DFT-HSE06 run on monoclinic HfO2 [P21/c], Ti on Hf's site next to interstitial N, net spin 0 μB at charge +1 and 1 μB at charge 0, in a metastable form at charge +1 (remark: one charge is never the lowest (negative U)) finished: mass-weighted displacement ΔQ between charge states +1 and 0 = 2.55 amu^½ Å, largest atomic displacement between the +1 and 0 charge states = 0.20 Å
DD-r²SCAN run on monoclinic ZrO2 [P21/c], Pd on Zr's site, net spin 1 μB at charge -1 and 0 μB at charge -2, in a metastable form at charge -2 (remark: a lower electronic state was found) finished: mass-weighted displacement ΔQ between charge states -1 and -2 = 2.14 amu^½ Å, largest atomic displacement between the -1 and -2 charge states = 0.27 Å
DFT-r2SCAN run on alpha-Al2O3, Pt at an interstitial site, μ_tot(q = +3) = 1 μB, μ_tot(q = +2) = 0 μB (remark: the same atoms are lower as another defect) finished: mass-weighted displacement ΔQ between charge states +3 and +2 = 2.28 amu^½ Å, largest atomic displacement between the +3 and +2 charge states = 0.20 Å
DFT-r2SCAN run on diamond cubic Si, Se–Pt complex (Se_Si–Pt_Si), μ_tot(q = +1) = 1 μB, μ_tot(q = 0) = 2 μB (remark: the spin is unsure) finished: mass-weighted displacement ΔQ between charge states +1 and 0 = 1.49 amu^½ Å, largest atomic displacement between the +1 and 0 charge states = 0.09 Å
DD-r²SCAN run on wurtzite GaN, Li–Al complex (Li_Ga–Al_Ga), μ_tot(q = 0) = 2 μB, μ_tot(q = -1) = 1 μB finished: mass-weighted displacement ΔQ between charge states 0 and -1 = 1.80 amu^½ Å, largest atomic displacement between the 0 and -1 charge states = 0.17 Å
HISS run on C [Fd-3m], vanadium (V, which isn't a vacancy) on C's site, net spin 1 μB at charge 0 and 2 μB at charge -1 finished: mass-weighted displacement ΔQ between charge states 0 and -1 = 0.24 amu^½ Å, largest atomic displacement between the 0 and -1 charge states = 0.02 Å
HISS run on HfZrO4 [No. 7], H–vacancy complex (H_i–V_O), O position, neighbour shell 2 Hf + 2 Zr averaging 2.19 Å, spin moment 0 μB at q = -1, 1 μB at q = -2, metastable at q = -2 finished: mass-weighted displacement ΔQ between charge states -1 and -2 = 2.29 amu^½ Å, largest atomic displacement between the -1 and -2 charge states = 0.23 Å
DD-r²SCAN run on β-Ga2O3 [C2/m], N on O's site next to interstitial H, on the O site with 3 Ga neighbours at a mean 1.87 Å, net spin 1 μB at charge +1 and 0 μB at charge 0, in a metastable form at charge +1 (remark: one charge is never the lowest (negative U)) finished: mass-weighted displacement ΔQ between charge states +1 and 0 = 3.49 amu^½ Å, largest atomic displacement between the +1 and 0 charge states = 0.25 Å
DD-r²SCAN run on beta-Si3N4 [P63/m], Ti on Si's site next to a vacancy of N, on the N site with 3 Si neighbours at a mean 1.74 Å, net spin 0 μB at charge -1 and 1 μB at charge -2, in a metastable form at charge -1 finished: mass-weighted displacement ΔQ between charge states -1 and -2 = 0.94 amu^½ Å, largest atomic displacement between the -1 and -2 charge states = 0.09 Å